Computed values

At the HSE06 on r2SCAN geometries level, an O atom (bonded to 1 Ga and 2 Zn; 2.91 Å from the defect) at interstitial H (charge +1; as a hydroxyl; nearest metals Ga at 2.3 Å, Zn at 2.3 Å, Ga at 2.4 Å, Ga at 2.5 Å and In at 2.8 Å) in amorphous In-Ga-Zn-O (In:Ga:Zn = 1:4:1) (remark: such values missed their lab check; a learned potential made the glass; the sign means little, as η is near 1) shows a ¹⁷O C_Q of -5.06 MHz.
At the HSE06 on r2SCAN geometries level, an O atom (bonded to 1 In and 3 Zn; 3.54 Å from the defect) at interstitial H (charge +1; as a hydroxyl; nearest metals Zn at 2.4 Å, Zn at 2.5 Å, In at 2.6 Å, In at 2.7 Å and In at 2.7 Å) in amorphous InZnO_x (In/Zn = 1/3) (remark: such values missed their lab check; a learned potential made the glass) shows a ¹⁷O C_Q of -1.21 MHz.
According to r2SCAN meta-GGA, an O atom (neighbours Ga at 1.81 Å (which has 4 O), Ga at 1.85 Å (4 O), Ga at 2.01 Å (4 O); 2.46 Å from the defect) at an O vacancy with one H 2.1 Å away (charge -1; as H on metal; the missing O was bonded to 3 Ga; the metals nearest to the vacant site are Ga at 1.4 Å, Ga at 1.6 Å, Ga at 2.2 Å, Ga at 3.2 Å and Ga at 3.6 Å) in Ga2O3 in the amorphous phase (remark: such values missed their lab check; a learned potential made the glass; metals trap two of the electrons; the sign means little, as η is near 1) has a ¹⁷O C_Q of -5.01 MHz and an asymmetry parameter of the nuclear quadrupole interaction of 0.97.
At the LAK on r2SCAN geometries level, an O atom (bonded to 2 In and 1 Ga; 2.43 Å from the defect) at an O vacancy holding one H (charge -1; as H on metal; the missing O was bonded to 2 In and 1 Ga; nearest metals In at 1.9 Å, In at 1.9 Å, Ga at 1.9 Å, In at 3.3 Å and Ga at 3.5 Å) in amorphous In-Ga oxide (In:Ga = 1:2) (remark: such values missed their lab check; a learned potential made the glass; metals trap two of the electrons, and in HSE06 such forms are almost never as stable as charge +1) shows a ¹⁷O C_Q of 4.01 MHz.